Calculated properties

When Hg2SeTe (R3m) is calculated with r²SCAN, the lattice constant a is 4.516 Å and the lattice constant c is 22.15 Å.
Measurements on Au (Fm-3m) find a mean surface energy of 1.37 J/m² (measurement temperature uncertain). We ran revPBE on a (001)-oriented surface of face-centered cubic Au (10.2 Å slab) (remark: doubtful: it includes the strain energy of another functional's geometry) and found that its surface energy is 0.60 J/m².
When a neutral Ga vacancy in SC16 GaAs (Pa-3) (32-atom cell, Ga-rich) is calculated with r²SCAN (remark: doubtful: it includes the strain energy of another functional's geometry), the formation energy is 2.59 eV.
Measurements on HfS2 (P-3m1) find a band gap of 1.96 eV (n-type). We ran GGA-PBE on a sheet of 1T-HfS2 (#164) (3-layer stack) and found that its calculated band gap is 1.16 eV.
We ran r2SCAN+rVV10 on Hf-site In (In_Hf) (site 2 of 2) in Hf3ZrO8 (#25) (site fraction 1/6) (remark: doubtful) and found that its net spin moment of the cell is 0.021 μB and its largest spin moment on one atom is 0.003 μB.
When a (311)-oriented surface of antifluorite Li2Te (11.8 Å slab) is calculated with GGA-PBE, the calculated smallest direct gap is 2.344 eV.
We ran GGA-PBEsol on a neutral Ge-on-Co antisite (Ge_Co) in B20 CoGe (supercell size: 32 atoms, chemical potential limit: Co-rich) (remark: doubtful) and found that its formation energy is 4.14 eV.
We ran PBE0@PBE on the (100) surface of HfMoO5 (Pmn21) (9.6 Å film) and found that its calculated band gap is 3.95 eV.
We ran r²SCAN on a neutral interstitial H atom (H_i) in Ga3BAs4 (#215) (32-site supercell, all Δμ = 0 relative to the elemental phases) (remark: doubtful: it includes the strain energy of another functional's geometry) and found that its formation energy is 0.67 eV.
When a (11-20) film of Bi (ca. 9 Å thick, outermost bismuth exchanged for germanium) is calculated with GGA-PBEsol, the work function is 4.38 eV.
When SnO (P4/nmm) is measured, the electron affinity is 3.8 eV (printed film about 4 nm thick, UPS). When a sheet of SnO (#31) (3-layer stack) is calculated with revTPSS, the electron affinity is 3.43 eV.
We ran GGA-PBEsol on a (001)-oriented surface of B20 RhGe (#198) (7.3 Å slab) and found that its work function is 4.63 eV.